Task: estimate the PET-OMat-S (machine-learned potential) result for CdAg3 in P-6m2.
Answer: ΔEf -0.02 eV/atom

Task: estimate the DFT-LDA result for Hf3Ag2AuZn6 in Immm (remark: doubtful: it includes the strain energy of another functional's geometry).
Answer: ΔEf -0.17 eV/atom